Computed values

* VNi (P21/m, no. 11): DFT-r2SCAN density of states within about 0.2 eV of the Fermi level 1.169 states/eV per atom, mean Fermi velocity 2.575 10⁵ m/s